Simulation summary

La4AsSe3 (I4/mmm, No. 139) | r2SCAN+rVV10 | wavelength (dip in reflectance): 650 nm | reflectance (dip in reflectance): 10 %
Y4GeSeS2 (P2/m, No. 10) | r²SCAN | reflectance (450 nm): 26 % | reflectance (550 nm): 29 % | reflectance (633 nm): 27 % | reflectance (650 nm): 26 %
MgPd2In (Fm-3m, No. 225) | r²SCAN | energy of formation: -0.70 eV per atom
Fr2Pb2O3 (I2_13, No. 199) | r2SCAN+rVV10 | distance to the next valence band: 0.88 eV